First-principles data

Crystal  Space group  System  Theory  Remark  Result
W₃CrB₄(100)  Imm2  7.7 Å film  SG4  -  work function 4.6 eV
CsMgTlTe₂(010)  C2/m  4.7 Å film  HSEsol  -  theoretical smallest direct gap 2.857 eV
Ca4Al6O13  I-43m  Na substituting for Al, 1 in 12  r2SCAN  -  net spin magnetic moment per cell 2 μ_B; maximum local spin moment 0.379 μ_B
Na₃MgHP₂O₈  P1̄  Ge incorporated on the P sublattice, 1 in 6  BEEF-vdW  -  net spin magnetic moment per cell 1 μ_B; maximum local spin moment 0.534 μ_B
Hg2ZnCdS4  Cm  -  PBEsol  -  theoretical energy gap 0.3 eV
Ru₂CoNi(112̄0)  R3̄m  3.9 Å film  HSE06  -  theoretical energy gap 0.0 eV
TaNi  P6₃/mmc  Ag incorporated on the Ni sublattice, 1 in 18  TM  -  DOS within ~0.4 eV of E_F 1.083 states/eV per atom
face-centered cubic Ag  -  Ge at a substitutional site, 1 in 27  HSE06  doubtful  DOS within ~0.4 eV of E_F 0.240 states/eV per atom
BaSrHfS4  P21/m  -  PBEsol  -  heat of formation -1.9 eV per atom
LaPd₈Cu₄  C2/m  neutral Pd-on-Cu antisite, 26-atom cell, from the pure elements  PET-OMat-S (machine-learned potential)  -  defect formation energy 0.3 eV
Ca₂Pt₄Zn₃Ga  P4̄m2  neutral Ca self-interstitial, 30-atom cell  MS0  -  DOS within ~0.4 eV of E_F 0.335 states/eV per atom
In₂AlPSb₂(100)  I4̄m2  4.4 Å film  HISS+SOC  -  electron affinity χ 3.7 eV
WMoS3Se  -  neutral S vacancy (site 3 of 3) in a sheet, 36-atom cell  HSE06  -  distance between the outermost atomic planes 3.348 Å; average displacement of first-nearest-neighbor atoms away from the defect site -0.023 Å; maximum displacement of a host atom from its unrelaxed position 0.088 Å
Ti₅Ir₃  P4/mmm  -  r2SCAN  -  lattice constant a 3.073 Å; cell length c 12.83 Å
HfCuZn  P6̄m2  -  r2SCAN  -  heat of formation -0.2 eV per atom
Ga₃Al₂As₄Sb  Cm  neutral Ga vacancy (site 3 of 3), 30-atom cell  r2SCAN  -  average displacement of first-nearest-neighbor atoms away from the defect site -0.287 Å; maximum displacement of a host atom from its unrelaxed position 0.444 Å